## monoclinic Ca₅Cd (C2/m, monoclinic)
r2SCAN+SOC results
mean atomic volume: 38.1 Å³ per atom

## orthorhombic Ga₃AlPAs₃ (Pmm2, orthorhombic), [100] axis strained uniaxially by -1.5%
PBEsol+D3(BJ) results
mean atomic volume: 21.6 Å³ per atom

## orthorhombic Lu₅TiZn₆ (Immm, orthorhombic)
MACE-MPA-0 (machine-learned potential) results
mean atomic volume: 20.2 Å³ per atom

## trigonal TiPt₂S₂Se₄ (P3m1, trigonal), pressure: 0.5 GPa
GFN1-xTB (tight binding) results
remark: doubtful: it relaxed to a cell whose proportions differ from the given one's by over 8%
mean atomic volume: 17.8 Å³ per atom